Simulation summary

[r2SCAN+rVV10] Ge2Te3 [No. 148]: mean atomic volume = 34 Å3/atom
[r²SCAN] V4SiC3 [No. 194]: net spin moment = 0.0 μ_B/atom
[r²SCAN] Mg9Ag6Sb8 [No. 216]: G = 17 GPa, modulus of elasticity = 45 GPa
[r2SCAN+U] NiPtO3 [No. 12]: net spin moment = 0.0 μ_B/atom
[r²SCAN] cubic perovskite SrSiO3(211): surface energy = 0.5 J m⁻²
[r2SCAN+rVV10] Co2AlRh3Se2S6 [No. 166]: heat of formation = -0.7 eV atom⁻¹
[r²SCAN] Ba3Ti3O6(BO3)2(0001) [No. 189]: ionization potential = 4.7 eV
[r²SCAN] MgB2O4 [No. 4]: heat of formation = -2.7 eV atom⁻¹
[r²SCAN] Mn3Co3Ge2Si [P-62m]: net spin moment = 1.6 μ_B/atom
[r2SCAN+rVV10] GaSbO4 [No. 113]: theoretical band gap = 1.9 eV
[r²SCAN] SrBe15O16 [No. 143]: net spin moment = 0.0 μ_B/atom
[r²SCAN] MnGeO4 [No. 65]: density = 5.70 g/cm3, ΔE vs. competing phases = 4 meV atom⁻¹, energy of cohesion = 4.96 eV atom⁻¹